{"formula": "monoclinic HfZrO4", "sg": "Pc", "case": "V_Zr–V_O, polar orthorhombic phase, Hf and Zr in alternate (001) planes, charge -3, spin 1/2, on the O site with 1 Hf and 2 Zr at a mean 2.11 Å, about C1 symmetry, nucleus: Zr with 6 O at 2.00 to 2.28 Å, with the most spin", "xc": "DFT-HSE06", "remark": "the isotropic part lacks core polarization", "axial ⁹¹Zr hyperfine coupling b (A∥ = a + 2b) [MHz]": -14.5}